{"compound": "TiN", "space_group": "Fm-3m, No. 225", "system": "Ta randomly substituted for Ti, c = 12.0/100 per lattice site, or 24% relative to Ti sites only", "method": "GGA-PBEsol", "closest Ta···Ta contact [Å]": 2.98, "d_min(Ta–Ti) [Å]": 2.94, "d_min(Ta–N) [Å]": 2.10, "closest Ti···Ti contact [Å]": 2.90, "d_min(Ti–N) [Å]": 2.06, "closest N···N contact [Å]": 2.94}